S interstitial migration in Mo2C in Pbcn (at rest S takes a site of C and pushes that atom out, at the highest saddle for diffusion along [001], S next to 5 Mo and 2 C, host Mo displaced off the lattice sites) was studied in DFT-r2SCAN, where its shortest S-Mo distance equals 2.17 Å, its shortest S-C distance equals 2.61 Å, its distance of S from the nearest ideal Mo site (a vacated one) equals 1.43 Å and its length of S's hop equals 1.70 Å.